Computed values

surface reaction Al(CH3CH(CH2)CH3)Cl(ads) → Al(CH3CH(CH2)CH3)(ads) + Cl(ads) on RuAl(110) with Al/Ru termination
functional: optB88-vdW//rev-vdW-DF2
remark: this method puts whole depositions too far uphill
reaction energy for separately adsorbed reactants and products: 0.11 eV

the reaction AlH(CH3)2* → AlH(CH3)* + CH3* on Al-terminated γ-TiAl(110) precovered with 4.4 N(CH3)2 per nm², 1.37 nm² cell
functional: optB88-vdW//rev-vdW-DF2
remark: this method puts whole depositions too far uphill; the layer rearranges into a higher form than its reference, and a lower one may exist; an adsorbed state may be short-lived
reaction energy for separately adsorbed reactants and products: -0.89 eV

the reaction TiCpCl3* + H* → TiCl3* + CpH* on Si/Ti-terminated Ti5Si3(0001)
functional: rev-vdW-DF2
remark: this method puts whole depositions too far uphill; the program warned about an electronic state
reaction energy for separately adsorbed reactants and products: -0.50 eV

cyclo[C(CH3)CCCHCH(O)]* + O* → cyclo[C(CH2)CCCHCH(O)]* + OH* on Ir(100)
functional: r2SCAN+rVV10//rev-vdW-DF2
remark: not checked against measurements
reaction energy for separately adsorbed reactants and products: -0.14 eV

uncovered Cu(111) surface, reaction ZnEt* → Zn* + Et* (further dissociation; following ZnEt2 → ZnEt* + Et*; the grafted Zn is bonded to three Cu of the surface), periodic surface cell, 0.88 nm²
functional: r2SCAN+rVV10
remark: not checked against measurements; other bonds change too
ΔE_rxn: 0.68 eV

α-cristobalite SiO2(101) with 4.9 single silanols per nm², reaction O-GeI3* + H → O-GeI2* + HI (ligand's removal by a hydrogen atom; following O-H* + GeI4 → O-GeI3* + HI; the grafted Ge is bonded to one O of the surface), 1.63 nm² cell
functional: HSE06-D3(BJ)//r2SCAN+rVV10
remark: not checked against measurements
ΔE_rxn (separated reactants → separated products): -0.51 eV
energy change on going from infinitely separated reactants to surface-bound products, before any desorb: -0.94 eV
ΔE_des (gaseous product): 0.44 eV

dissociation of adsorbed H2O into adsorbed OH and H on PF3-precovered Mo(110) (3.6 PF3 per nm²), cell cross-section 1.12 nm^2
functional: r2SCAN+rVV10//rev-vdW-DF2
remark: not checked against measurements
reaction energy for separately adsorbed reactants and products: -1.40 eV

H-covered Si(110), reaction H* + H* → H2(g) (recombinative desorption) at two top atoms that face each other across a trough (Si-H and Si-H), 1.25 nm² cell
functional: r2SCAN+rVV10
remark: not checked against measurements
ΔE_rxn (separated products): 2.28 eV
reaction energy to the adsorbed products, before desorption: 2.26 eV
energy required to desorb the gaseous product: 0.02 eV

glassy Na2Si2O5, reaction Na-O + HF → Na-F + H-O of one molecule with one Na-O bond, at one 2.39 Å bond picked as typical, with the attacked Na bonded to 4 O, and the leaving O to 1 Si and 5 Na at angles of 80°, 81°, 105°, 117° and 155° to the bond
functional: rev-vdW-DF2 on r2SCAN+rVV10 geometries
remark: the same calculation in r2SCAN+rVV10 missed its lab check on reaction energies; a learned potential made the glass; other bonds change too; the search is unsure in glasses with a metal; the molecule falls apart with no barrier
energy of the product minus that of the free molecule plus the empty glass: -0.88 eV

the reaction AlI* → Al* + I* on Al-terminated Ni2Al3(10-11)
functional: RPBE//rev-vdW-DF2
remark: this method puts whole depositions too far uphill
reaction energy for separately adsorbed reactants and products: -0.24 eV

SiCl2I2* → SiClI2* + Cl* on the Ni/Si-terminated NiSi(010) surface (lattice parameters b < a < c)
functional: rev-vdW-DF2
remark: not checked against measurements
reaction energy for separately adsorbed reactants and products: -1.35 eV

reaction Al(CH3CH(CH2)CH3)(EtCp)* → Al(EtCp)* + CH3CH(CH2)CH3* on Al-terminated NiAl(100)
functional: optB88-vdW//rev-vdW-DF2
remark: this method puts whole depositions too far uphill; an adsorbate's ring lies on the surface, and has nearly left its metal
reaction energy for separately adsorbed reactants and products: -0.31 eV